We ran DFT-r2SCAN on hexagonal DyCo6Ge6 [P6/mmm, no. 191] and found that its ratio of absorption cross-section to particle volume for a small sphere suspended in water at wavelengths of 400 to 700 nm is 12 μm²/μm³ and its ratio of absorption cross-section to particle volume for a small sphere suspended in water at wavelengths of 700 to 1350 nm is 4.7 μm²/μm³.

When La5AgS8 [I-4] is calculated with DFT-r2SCAN, the Pugh's ratio B/G is 2.42, the speed of longitudinal sound waves is 4.51 km s⁻¹, the transverse wave speed c$_{T}$ is 2.33 km s⁻¹, the Debye velocity is 2.61 km s⁻¹, the T$_{Debye}$ is 270 K and the κ$_{ph}$,min is 0.62 W/(m K).

We ran DFT-r2SCAN on Sr3Au8Sn3 [Pnnm] (remark: metallic, and in good metals electrons carry most of the heat) and found that its Pugh's ratio B/G is 3.18, its speed of longitudinal sound waves is 3.04 km s⁻¹, its transverse wave speed c$_{T}$ is 1.43 km s⁻¹, its Debye velocity is 1.61 km s⁻¹, its T$_{Debye}$ is 168 K and its κ$_{ph}$,min is 0.40 W/(m K).

When YGa [Pm-3m] is calculated with DFT-r2SCAN, the avg. Im ε$_{inter}$ for λ from 800 to 2500 nm is 24.

When LaCuSn [P63/mmc] is calculated with DFT-r2SCAN, the avg. Im ε$_{inter}$ for λ from 800 to 2500 nm is 26.

When BaRh12Si6 [R-3m] is calculated with DFT-r2SCAN, the enthalpy of formation is -0.77 eV per atom.

We ran DFT-r2SCAN on Ba$_{2}$YO$_{3}$F [No. 129] and found that its shear modulus is 36.6 GPa, its modulus of elasticity is 95.9 GPa, its negative ratio of transverse to axial strain is 0.31, its crystal density is 5.49 g/cm^3, its bulk modulus B is 83.3 GPa and its elastic anisotropy index Aᵁ is 0.22.

We ran DFT-r2SCAN on CoRuGa$_{2}$ [No. 123] and found that its enthalpy of formation is -0.27 eV per atom.

We ran r²SCAN+rVV10 on C$_{18}$H$_{18}$S$_{4}$ [No. 14] and found that its effective mass of holes in the c direction is 2.5 mₑ.

We ran DFT-r2SCAN on Ca2AuSn [P4/mmm] and found that its ħω_p is 4.36 eV, its root-mean-square Fermi velocity is 6.74 ×10⁵ m/s, its product of resistivity and mean free path is 19.4 ×10⁻¹⁶ Ω m², its ω$_{p}$,min is 3.29 eV, its plasma frequency along the direction where it is highest is 5.95 eV and its product of bulk resistivity and mean free path (ρ$_{0λ}$) along the optimal axis is 12.1 ×10⁻¹⁶ Ω m².

We ran DFT-r2SCAN on Sm2(CN2)NCl [Cmmm] and found that its nearest-neighbour C–N distance is 1.22 Å, its nearest-neighbour Sm–N distance is 2.26 Å and its nearest-neighbour Sm–Cl distance is 3.18 Å.

When SrCuOSe [P63mc] is calculated with DFT-r2SCAN, the enthalpy of formation is -1.55 eV per atom.